- tetragonal Ta2Si (space group I4/mcm): RPBE (remark: not checked against measurements) Schottky defect formation energy per formula unit (defects far apart) 7.38 eV, antisite pair formation energy (defects far apart) 5.73 eV, Ta Frenkel pair formation energy (defects far apart) 10.24 eV, Si Frenkel pair formation energy (defects far apart) 7.39 eV
- hexagonal VSi2 (space group P6_222): DFT-r2SCAN (remark: not checked against measurements) Schottky defect formation energy per formula unit (defects far apart) 6.41 eV, antisite pair formation energy (defects far apart) 5.55 eV, V Frenkel pair formation energy (defects far apart) 7.79 eV, Si Frenkel pair formation energy (defects far apart) 6.72 eV
- orthorhombic AlHf (space group Cmcm): DFT-r2SCAN (remark: not checked against measurements) Schottky defect formation energy per formula unit (defects far apart) 5.30 eV, antisite pair formation energy (defects far apart) 2.68 eV, Hf Frenkel pair formation energy (defects far apart) 7.43 eV, Al Frenkel pair formation energy (defects far apart) 5.55 eV
- orthorhombic Rh2Si (space group Pnma): RPBE (remark: not checked against measurements) Schottky defect formation energy per formula unit (defects far apart) 4.01 eV, antisite pair formation energy (defects far apart) 3.86 eV, Rh Frenkel pair formation energy (defects far apart) 5.14 eV, Si Frenkel pair formation energy (defects far apart) 4.99 eV
- orthorhombic YSi (space group Cmcm): DFT-r2SCAN (remark: not checked against measurements; uses lower magnetic states in which it wasn't relaxed) Schottky defect formation energy per formula unit (defects far apart) 4.16 eV, antisite pair formation energy (defects far apart) 7.46 eV, Y Frenkel pair formation energy (defects far apart) 8.64 eV, Si Frenkel pair formation energy (defects far apart) 5.26 eV
- orthorhombic AlZr (space group Cmcm): DFT-PBEsol (remark: not checked against measurements) Schottky defect formation energy per formula unit (defects far apart) 5.15 eV, antisite pair formation energy (defects far apart) 2.31 eV, Zr Frenkel pair formation energy (defects far apart) 6.40 eV, Al Frenkel pair formation energy (defects far apart) 4.69 eV
- tetragonal NbAl3 (space group I4/mmm), TiAl3 prototype, Pearson symbol tI8: RPBE (remark: not checked against measurements) Schottky defect formation energy per formula unit (defects far apart) 6.86 eV, antisite pair formation energy (defects far apart) 4.23 eV, Al Frenkel pair formation energy (defects far apart) 5.38 eV, Nb Frenkel pair formation energy (defects far apart) 8.31 eV
- tetragonal VAl3 (space group I4/mmm), TiAl3 prototype, Pearson symbol tI8: RPBE (remark: not checked against measurements) Schottky defect formation energy per formula unit (defects far apart) 6.07 eV, antisite pair formation energy (defects far apart) 3.02 eV, Al Frenkel pair formation energy (defects far apart) 6.33 eV, V Frenkel pair formation energy (defects far apart) 5.93 eV
- tetragonal Al3Ru2 (space group I4/mmm): DFT-r2SCAN (remark: not checked against measurements; uses lower magnetic states in which it wasn't relaxed) Schottky defect formation energy per formula unit (defects far apart) 11.22 eV, antisite pair formation energy (defects far apart) 3.69 eV, Ru Frenkel pair formation energy (defects far apart) 8.48 eV, Al Frenkel pair formation energy (defects far apart) 7.63 eV
- cubic AlPt (space group P2_13): RPBE (remark: not checked against measurements) Schottky defect formation energy per formula unit (defects far apart) 2.88 eV, antisite pair formation energy (defects far apart) 3.56 eV, Pt Frenkel pair formation energy (defects far apart) 5.10 eV, Al Frenkel pair formation energy (defects far apart) 6.18 eV
- Ni5Al3 (space group Cmmm), with the a axis shorter than b: DFT-r2SCAN (remark: not checked against measurements) Schottky defect formation energy per formula unit (defects far apart) 9.95 eV, antisite pair formation energy (defects far apart) 0.86 eV, Ni Frenkel pair formation energy (defects far apart) 4.87 eV, Al Frenkel pair formation energy (defects far apart) 6.08 eV
- tetragonal Hf2Si (space group I4/mcm): DFT-r2SCAN (remark: not checked against measurements) Schottky defect formation energy per formula unit (defects far apart) 10.79 eV, antisite pair formation energy (defects far apart) 6.62 eV, Hf Frenkel pair formation energy (defects far apart) 11.65 eV, Si Frenkel pair formation energy (defects far apart) 7.42 eV